1. mercury zinc sulfide Hg3ZnS4 in I-42m, (110) surface plane: r2SCAN surface energy 0.31 J/m2
2. Al3Ga4In3Sr4Ge13 in P-43n: r2SCAN shear modulus 16 GPa, Young's modulus 45 GPa
3. Sb3AsO6 in P2_1, (010) surface plane: r2SCAN+rVV10 surface energy 0.19 J/m2
4. Ga5O3(BO3)3 in R-3c: HSE06 volume 9.3 Å³/atom
5. lanthanum aluminum iodide La3Al2I4 in P-3m1: r2SCAN largest atomic moment 0.08 μB, magnetisation 0.02 T, size of the spin polarisation at Fermi level 14 %, lead of parallel spins over the best other order 5 meV per magnetic atom
6. chalcopyrite ZnSiN2, temperature: 300: r2SCAN lattice thermal conductivity along c at 300 K by the Boltzmann equation in r2SCAN 57.77 W/(m K), rise in the lattice thermal conductivity in r2SCAN at 300 K with one isotope of each element 4.7 %
7. Y-Ni-Rh-Pd compound Y4NiRh2Pd in R-3m, (12-38) surface plane, treated as non-magnetic: PBEsol surface energy 1.39 J/m2
8. magnesium zinc fluoride MgZnF4 in I-4m2: r2SCAN energy of formation -3.17 eV/atom